Simulation summary

rhombohedral MgHg3Se4 (R3m) by DFT-LDA -> ΔE_f -0.47 eV/atom
tetragonal In7N2P5 (I-4m2) by AM05 (remark: doubtful: it includes the strain energy of another functional's geometry) -> ΔE_f -0.03 eV/atom